Computed values

Rh3Ni3Ru2Al8 [P4/mmm] was studied in r²SCAN, where its volume per atom equals 13 Å^3/atom.

Within PET-OMat-S (machine-learned potential), RuCuCo [P3m1] is found to have a bulk modulus of 186 GPa.

Within MACE-MPA-0 (machine-learned potential), Zn2GaBiO6 [R3] is found to have a formation energy per atom of -1.4 eV atom⁻¹.

Within HSE, GeSbTe₃ [P2₁/m] (sheared by +2.25% between the [010] and [100] axes) (remark: doubtful) is found to have an electronic density of states near the Fermi level (within about 0.2 eV) of 0.404 states/eV per atom.

Within MN15, Te₂SeSO₈ [Cm] (+1% [010] uniaxial strain) is found to have a calculated E_g^dir of 6.128 eV.

Cd₅Zn₃S₇Te [Cm] was studied in GGA-PBEsol, where its hole eff. mass (directional harmonic avg.) equals 0.347 mₑ.

Within optPBE-vdW, weberite-type La₃NbO₇ [Pnma] (biaxially strained by +2.4% in the (100) plane) is found to have a hole eff. mass (directional harmonic avg.) of 2.874 mₑ.

Within HSE, Y₂TaP₃O [Immm] is found to have a calculated band gap of 0.0 eV.

Within r²SCAN, PbHfSiO5 [C2/c] (+0.75% biaxial strain in the (100) plane) is found to have a first-shell O bond distance (max.) of 2.008 Å and a strain along the (100) plane normal of -0.333 %.

Within r²SCAN, CaLaCd [I4mm] is found to have a volume per atom of 33 Å^3/atom.

Within DFT-LDA, Pt₃Ni₅ [P4/mmm] is found to have a magnetic moment of 0.5 μB/atom.

Within r²SCAN, La₂SnN₂Se₂ [I4/mmm] is found to have a calculated band gap of 0.7 eV.